{"formula": "mercury zinc selenide (Hg3ZnSe4)", "sg": "I-42m, tetragonal", "xc": "revM06", "calculated E_g^dir [eV]": 1.768}
{"formula": "scandium indium nitride (ScInN2)", "sg": "R-3m, rhombohedral", "case": "-1.5% biaxial strain in the (0001) plane", "xc": "HSE06", "calculated E_g^dir [eV]": 2.625}
{"formula": "scandium gallium aluminum nitride (ScGaAlN3)", "sg": "P3m1, trigonal", "case": "+0.5% uniaxial strain along [1-100]", "xc": "PBEsol", "calculated E_g^dir [eV]": 1.936}
{"formula": "lanthanum copper sulfide (LaCuS2)", "sg": "P3m1, trigonal", "case": "+2.25% shear strain between [0001] and [1-100]", "xc": "HISS", "calculated E_g^dir [eV]": 3.454, "E(ε) − E(0) [meV per atom]": 0.699, "shear stress [GPa]": 0.443}